Task: estimate the r²SCAN result for Ga3 Te3 Y10 (P-62m).
Answer: mean ε2 over 800–2500 nm (interband only, no Drude term) 30